Calculated properties

We ran r2SCAN on Ni substituting for Pt in RhPt [R-3m] (25% Ni) and found that its density of states N(E) averaged over approximately E_F ± 0.4 eV is 1.286 states/eV per atom, its spin polarization near the Fermi level is -13.94 % and its largest single-site spin moment (m_max) is 1.143 Bohr magnetons.
When WTaCuAl5 [P4/mmm] is calculated with PBE, the lattice parameter a is 3.798 Å and the c lattice constant is 8.464 Å.